Computed values

Task: estimate the PBEsol on HSE06 geometries result for an aluminum vacancy in sapphire (Al₂O₃) (0 charge state, S = 3/2, symmetry close to C3) (remark: the ground state is unsure).
Answer: integrated spin density summed over all Al sites -0.01 electrons and integrated spin density summed over all O sites 3.01 electrons